DFT results

According to r2SCAN+rVV10, Fm-3m Pb(111) on P63/mmc Ru2B3(10-10) has a work per unit area to separate the interface into two free surfaces of 2.09 J m⁻², a smallest cross-interface atomic separation of 2.65 angstrom and a work function difference (film minus the substrate) of -1.39 eV.
According to r2SCAN+rVV10, a RbAu(110)/LaScO3(100) junction has a work per unit area to separate the interface into two free surfaces of 0.87 J m⁻², a smallest cross-interface atomic separation of 2.82 angstrom and an interface dipole barrier of -1.22 eV.
At the r2SCAN+rVV10 level, a Ta2Ni(211)/SiC(110) [F-43m] junction (remark: this method failed a lab check: work of separation) shows a work per unit area to separate the interface into two free surfaces of 4.48 J m⁻².
According to r2SCAN+rVV10, a Zr3Te(110)/LaPb3(110) junction has a work per unit area to separate the interface into two free surfaces of 2.57 J m⁻², a smallest cross-interface atomic separation of 2.86 angstrom and a work function difference (film minus the substrate) of -0.45 eV.
According to r2SCAN+rVV10, a BaTiSi3O9(0001)/K2Se3(110) junction has a work per unit area to separate the interface into two free surfaces of 0.55 J m⁻², a smallest cross-interface atomic separation of 2.48 angstrom and an interface dipole barrier of 0.63 eV.
According to r2SCAN+rVV10, a TaNi2(110)/ZrSe3(001) junction (remark: this method failed a lab check: work of separation) has a work per unit area to separate the interface into two free surfaces of 1.89 J m⁻².
According to r2SCAN+rVV10, a BaSb2O6(10-11)/HfO2(010) [Pbca] junction has a work per unit area to separate the interface into two free surfaces of 1.95 J m⁻², a smallest cross-interface atomic separation of 1.96 angstrom and an interface dipole barrier of -0.44 eV.
According to r2SCAN+rVV10, a tetragonal GeO2(100)/PbS(100) junction has a work per unit area to separate the interface into two free surfaces of 0.40 J m⁻², a smallest cross-interface atomic separation of 2.96 angstrom and an interface dipole barrier of 1.43 eV.